First-principles data

We ran r2SCAN meta-GGA on La2Cu2In3 [C2/m] and found that its formation energy is -0.42 eV per atom.

We ran r2SCAN meta-GGA on NH₄CsCl₂ [I4₁/amd] and found that its formation energy is -1.02 eV per atom.

We ran r2SCAN meta-GGA on AlAu₂LaSi [P4/nmm] and found that its formation energy is -0.80 eV per atom.

We ran r2SCAN+U on CePu2O4 [Fd-3m] and found that its formation energy is -3.30 eV per atom.

When Be₃ErP₃ [R3̄] is calculated with r2SCAN meta-GGA, the formation energy is -0.79 eV per atom.

We ran r2SCAN+rVV10 on C₆H₄Au₂Cl₆N₂S₂ [C2/c] and found that its formation energy is -0.18 eV per atom.

We ran r2SCAN+rVV10 on SnPbSe₂ [P4/mmm] and found that its formation energy is -0.55 eV per atom.

We ran r2SCAN+rVV10 on Cs3Sr2Br5Cl2 [I4/mmm] and found that its formation energy is -2.31 eV per atom.